low-density a-InGaZnO4 model with ρ = 5.24 g·cm⁻³, Ga atom (bonded to 4 O at 1.83 to 1.90 Å), melt-quench model no. 7, without defects / HSE06 on r2SCAN geometries (remark: such values missed their lab check; a learned potential made the glass) / ⁷¹Ga quadrupolar coupling constant C_Q -16.7 MHz